Crystal & Case & Method & Length of the longest carbon–carbon bond [angstrom] \\
\hline
gaseous PhNHMe & name: N-methylaniline & ωB97X-D3(BJ) & 1.409 \\